Computed values

ZnTi8Sb2 (C2/m, #12) / r²SCAN / worst-axis resistivity scaling figure of merit ρ0 × λ 44.8 ×10⁻¹⁶ Ω m²
USrBa2As4 (P2/m, #10) / r2SCAN+rVV10 / theoretical E_gap 0.0 eV
hexagonal barium titanium trisulfide (P63/mmc, #194) / HSE06 + SOC / hole effective mass along the heaviest direction 1.2 m0 / mh* (DOS) 0.76 m0 / hole effective density of states (Nv) at 300 K 1.7e+19 cm^-3
AgLa2RbS4 (Cmcm, #63) / r2SCAN+rVV10 / principal component of the electric field gradient at the rubidium site 1.09 ×10²¹ V/m² / EFG asymmetry (Rb) 0.36 / Rb quadrupolar coupling constant CQ (absolute value) 3.53 MHz / highest Rb NQR frequency 1.80 MHz / principal component of the electric field gradient at the silver site -3.18 ×10²¹ V/m² / EFG asymmetry (Ag) 0.52